U2AsN2 (P-3m1) was studied in r2SCAN, where its calculated band-gap energy equals 0.00 eV.
CuGaSnS4 (No. 82) was studied in HSE06, where its calculated band-gap energy equals 2.12 eV.
Cd2ZnSe2S (No. 36) was studied in HSE06, where its calculated band-gap energy equals 2.02 eV.
Li2SrCl4 (No. 122) was studied in HSE06, where its calculated band-gap energy equals 6.86 eV.